Computed values

At the r2SCAN+rVV10 level, the (01-18) facet of rhombohedral CdInSbTe (No. 160) shows an EA (semi-local DFT) of 4.50 eV and an ionization potential (semilocal DFT) of 5.02 eV.
At the r2SCAN level, the (100) surface of InAlN2 (Pna21) shows an EA (semi-local DFT) of 3.80 eV and an ionization potential (semilocal DFT) of 5.84 eV.
At the r2SCAN+rVV10 level, the (110) facet of tetragonal Ag3InGa2Se6 (silver indium gallium selenide) (No. 82) shows an EA (semi-local DFT) of 4.89 eV and an ionization potential (semilocal DFT) of 5.65 eV.
At the r2SCAN+rVV10 level, the (11-1) facet of monoclinic ordered Sc0.25Ga0.75N (No. 8) (remark: from the mean of two faces 2.2 eV apart) shows an EA (semi-local DFT) of 2.78 eV and an ionization potential (semilocal DFT) of 5.36 eV.
According to r2SCAN+rVV10, the (0001) facet of rhombohedral Pb3Bi2Te6 (lead bismuth telluride) (No. 166) has an EA (semi-local DFT) of 4.34 eV and an ionization potential (semilocal DFT) of 5.18 eV.
At the r2SCAN+rVV10 level, the (10-10) facet of trigonal ordered Ga0.5Al0.5N (No. 156) shows an EA (semi-local DFT) of 2.69 eV and an ionization potential (semilocal DFT) of 6.08 eV.
At the r2SCAN+U+rVV10 level, the (001) facet of Ruddlesden-Popper F7K3Mn2 shows an EA (semi-local DFT) of 0.46 eV and an ionization potential (semilocal DFT) of 4.31 eV.
At the r2SCAN+rVV10 level, the (11-23) facet of rhombohedral AsN3Th3 (No. 148) shows an EA (semi-local DFT) of 3.86 eV and an ionization potential (semilocal DFT) of 4.34 eV.
At the r2SCAN+rVV10 level, the (110) facet of chalcopyrite AgAlTe2 shows an EA (semi-local DFT) of 3.67 eV and an ionization potential (semilocal DFT) of 5.38 eV.
At the r2SCAN+rVV10 level, the (001) surface of BaMg2O3 (Immm) (remark: from the mean of two faces 0.9 eV apart; about 0.8 eV more on a face of like energy) shows an EA (semi-local DFT) of 0.22 eV and an ionization potential (semilocal DFT) of 3.93 eV.
At the r2SCAN+rVV10 level, the (0001) facet of rhombohedral Bi2SnTe4 (bismuth tin telluride) (No. 166) shows an EA (semi-local DFT) of 4.31 eV and an ionization potential (semilocal DFT) of 4.97 eV.
According to r2SCAN+rVV10, the (10-14) facet of rhombohedral CaMgS2 (calcium magnesium sulfide) (No. 166) has an EA (semi-local DFT) of 2.11 eV and an ionization potential (semilocal DFT) of 5.24 eV.
According to r2SCAN+rVV10, the (112) surface of MgSeO4 (Cmcm) (remark: about 0.3 eV less on a face of like energy) has an EA (semi-local DFT) of 5.03 eV and an ionization potential (semilocal DFT) of 8.61 eV.
According to r2SCAN+rVV10, the (010) facet of orthorhombic Cs2CdTe2 (cesium cadmium telluride) (No. 72) has an EA (semi-local DFT) of 1.17 eV and an ionization potential (semilocal DFT) of 3.76 eV.
According to r2SCAN+rVV10, the (100) facet of orthorhombic InLaO3 (remark: about 0.4 eV less on a face of like energy) has an EA (semi-local DFT) of 2.63 eV and an ionization potential (semilocal DFT) of 6.16 eV.
At the r2SCAN+rVV10 level, the (102) facet of tetragonal NdOSbZn (No. 129) (remark: 4f levels left out) shows an EA (semi-local DFT) of 3.41 eV and an ionization potential (semilocal DFT) of 3.87 eV.